When BaPt2Ag2Au (No. 66) is calculated with PET-OMAD-S (machine-learned potential), the ΘD (elastic) is 218.7 K.

When Hf4ZnSn (No. 129) (2 + 2 superlattice) is calculated with PBEsol, the ΘD (elastic) is 233.0 K.

We ran SevenNet-0 (machine-learned potential) on Zr8TeSe2S (No. 8) (1 + 1 superlattice) and found that its ΘD (elastic) is 252.9 K.

When ordered In0.5Ga0.5P (No. 156) (1 + 1 superlattice) is calculated with r2SCAN, the ΘD (elastic) is 360.0 K.

When Sr2Cu2AlGaN2 (No. 99) (1 + 1 superlattice) is calculated with PET-MAD-S 1.6 (machine-learned potential), the ΘD (elastic) is 342.2 K.

When Ti6NiPt (No. 200) (1 + 1 superlattice) is calculated with EAM (force field), the ΘD (elastic) is 277.5 K.

When BaCaSTe (P21/m) is calculated with PET-OMAD-S (machine-learned potential), the ΘD (elastic) is 247.0 K.

We ran PBEsol on Ba2Sr2AgAuO4F2 (No. 8) (2 + 2 superlattice) and found that its ΘD (elastic) is 178.7 K.

When Mg2Zn2S2SeTe (Pmm2) (1 + 1 superlattice) is calculated with PET-OMat-S (machine-learned potential), the ΘD (elastic) is 267.8 K.

When Ba3SrCa4Sn2Si2 (No. 6) (1 + 1 superlattice) is calculated with PET-OMat-S (machine-learned potential), the ΘD (elastic) is 226.6 K.

We ran HSE06 on ordered Hf0.5Ti0.5Cr2 (No. 51) (2 + 2 superlattice) and found that its ΘD (elastic) is 402.6 K.

When MgAsP (No. 21) (2 + 2 superlattice) is calculated with r2SCAN, the ΘD (elastic) is 314.0 K.

We ran PET-OMat-S (machine-learned potential) on GdYRu2Pd2 (No. 44) (1 + 1 superlattice) and found that its ΘD (elastic) is 289.4 K.

We ran PET-OMAD-S (machine-learned potential) on LiCuGeSe3 (No. 1) (1 + 1 superlattice) and found that its ΘD (elastic) is 231.2 K.

We ran PET-OMat-S (machine-learned potential) on ZrTiMo2Mg2C2 (No. 156) (1 + 1 superlattice) and found that its ΘD (elastic) is 427.9 K.

We ran PBEsol on Ti4CdAu (No. 59) (2 + 2 superlattice) (remark: doubtful: it relaxed to a cell whose proportions differ from the given one's by over 8%) and found that its ΘD (elastic) is 294.9 K.

We ran PET-MAD-S 1.6 (machine-learned potential) on Mg3ZnS2Te2 (No. 25) and found that its ΘD (elastic) is 264.1 K.

We ran SevenNet-0 (machine-learned potential) on WPtRhCo (No. 40) (1 + 1 superlattice) and found that its ΘD (elastic) is 261.3 K.

When Hf2V4AsP (No. 38) (1 + 1 superlattice) is calculated with PET-MAD-S 1.6 (machine-learned potential), the ΘD (elastic) is 412.5 K.

When MoWIr2Co4 (No. 38) (1 + 1 superlattice) is calculated with MACE-MPA-0 (machine-learned potential), the ΘD (elastic) is 447.8 K.

When La2Au8InAg (No. 115) (1 + 1 superlattice) is calculated with PBEsol, the ΘD (elastic) is 153.5 K.

When CsRbCu2SSe (Amm2) (1 + 1 superlattice) is calculated with PET-MAD-S 1.6 (machine-learned potential), the ΘD (elastic) is 147.3 K.

When ordered Sr0.5Ca0.5Ir (No. 26) is calculated with PET-OMAD-S (machine-learned potential), the ΘD (elastic) is 195.6 K.

We ran PET-MAD-S 1.6 (machine-learned potential) on La2ZnCdSi2 (No. 44) (1 + 1 superlattice) and found that its ΘD (elastic) is 279.9 K.

When Ta8MnFeP2 (No. 89) (1 + 1 superlattice) is calculated with MACE-MPA-0 (machine-learned potential), the ΘD (elastic) is 349.6 K.

When NbMo2Al (No. 123) is calculated with PBEsol, the ΘD (elastic) is 397.2 K.

When Mg2SiGeO6 (No. 12) (1 + 1 superlattice) is calculated with MACE-MPA-0 (machine-learned potential), the ΘD (elastic) is 665.4 K.

When CdTiAlGa (No. 47) (1 + 1 superlattice) is calculated with r2SCAN, the ΘD (elastic) is 409.5 K.